PBE+U gives Rb2CaNiF6 (space group R-3m) a largest local magnetic moment (spin contribution) of 1.850 μ_B.
DFT (r2SCAN) gives ZnCrF5 (space group C2/c) a largest local magnetic moment (spin contribution) of 2.860 μ_B.
DFT (PBE) gives melilite-type Ba$_{2}$CoSi$_{2}$O$_{7}$ a largest local magnetic moment (spin contribution) of 2.697 μ_B.
PBE+U predicts that Li2FeZrF8 (space group I-4) has a largest local magnetic moment (spin contribution) of 3.800 μ_B.
DFT (PBE) predicts that a free-standing 2D crystal of VSSe has a largest local magnetic moment (spin contribution) of 0.915 μ_B.
WC gives SbFeO$_{2}$F$_{2}$ (space group C2/c, no. 15) (external pressure of 8 GPa) a largest local magnetic moment (spin contribution) of 3.838 μ_B.
DFT (PBE) gives a free-standing 2D crystal of vanadium disulfide (VS$_{2}$) (using the MoS$_{2}$ cell parameters) a largest local magnetic moment (spin contribution) of 0.881 μ_B.
PBE+U predicts that BaMn$_{3}$O$_{7}$ (space group Pmmn, no. 59) has a largest local magnetic moment (spin contribution) of 3.020 μ_B.